Calculated properties

tetragonal Ca₃ZnTa₄N₄O₈ (P4̄2m, tetragonal) / DFT (PBEsol) / volume 11.9 Å³/atom
trigonal intermetallic SrMgAg₂In₂ (P3̄m1, trigonal) / DFT (r2SCAN) / volume 24.9 Å³/atom
tetragonal NaAgInGaTe₄ (I4̄, tetragonal) / DFT (r2SCAN) / volume 34.0 Å³/atom
orthorhombic InGa₂AsSb₂ (Imm2, orthorhombic) / hybrid DFT (HSE06) / volume 28.7 Å³/atom